First-principles data

crystal	system	functional	remark	luminescence band width at 300 K for capture of a hole by the defect with charge -2 [eV]
4H-SiC	Li substituting for Si, at the 2a Wyckoff position with 4 C nearest neighbours, average distance 1.88 Å	DD-RSH-CAM	a charge may not be stable	0.42